Hf6GaBi2 [P-62m, no. 189], neutral missing Bi atom (v_{Bi}), 27 atoms per supercell; HSE06; density of electronic states g(E) within roughly 0.4 eV on either side of the Fermi level: 0.460 states/eV per atom
SnGe [R3m, no. 160]; PBEsol+D3(BJ); density of electronic states g(E) within roughly 0.4 eV on either side of the Fermi level: 0.105 states/eV per atom